| Crystal | Symmetry | System | Theory | Result |
|---|---|---|---|---|
| CuSnSbO6 | P42nm | 119Sn Mössbauer spectrum | r2SCAN | isomeric shift of Sn referred to CaSnO3 or SnO2 0.07 mm/s; electric quadrupole splitting at the tin nucleus 0.51 mm/s; principal EFG component V_zz at the Sn site 5.38 ×10²¹ V/m²; electric field gradient asymmetry η at the tin nucleus 0.98 |
| Ba1 Co4 Sn12 | Im-3, no. 204 | 119Sn Mössbauer resonance | r2SCAN | isomeric shift of Sn referred to CaSnO3 or SnO2 2.27 mm/s |
| Mg1 Sn1 Sr1 | P63mc, no. 186 | 119Sn Mössbauer resonance | r2SCAN | isomeric shift of Sn referred to CaSnO3 or SnO2 1.80 mm/s; electric quadrupole splitting at the tin nucleus -0.27 mm/s; principal EFG component V_zz at the Sn site 3.26 ×10²¹ V/m²; electric field gradient asymmetry η at the tin nucleus 0.00 |
| La4Pd12Sn | Im-3m | 119Sn Mössbauer spectrum | r2SCAN | isomeric shift of Sn referred to CaSnO3 or SnO2 1.47 mm/s; electric quadrupole splitting at the tin nucleus 0.00 mm/s |